Calculated properties

According to HISS+SOC, Au₃PO₄ (No. 164) has a theoretical E_gap of 0.00 eV.

At the MS1 level, Hf2SiGeO8 (I-4m2) shows a theoretical E_gap of 5.46 eV.

According to LDA, CdI2-type SiS₂ (+1% uniaxial deformation along [11-20]) has a theoretical E_gap of 1.15 eV.

According to PBEsol+DMFT, Pt₂Ru (No. 164) has a theoretical E_gap of 0.00 eV.

According to SCAN+rVV10, YScAs2 (R-3m) (on the lattice of YScSb2) has a theoretical E_gap of 0.00 eV.

At the r2SCAN level, ZnCdMg₂O₄ (No. 160) (+3% uniaxial deformation along [0001]) shows a theoretical E_gap of 1.84 eV.

At the DD-r2SCANH level, ordered HgBr₁.₅I₀.₅ (No. 8) shows a theoretical E_gap of 4.08 eV.

According to HSE06, GaAl4P5 (I-4) (+1.6% biaxial strain in the (001) plane) has a theoretical E_gap of 2.11 eV.

At the PBEsol0 level, WNiF₆ (No. 148) shows a theoretical E_gap of 2.70 eV.

According to LDA, Ga₆In₂Se₇S (No. 156) has a theoretical E_gap of 0.53 eV.

At the HSE06+D3(BJ) level, Ti2S3Se (C2/m) (on the lattice of Zr2S3Se) shows a theoretical E_gap of 0.83 eV.

According to HSE06, Pd₄Zr₃As₄ (No. 121) has a theoretical E_gap of 0.77 eV.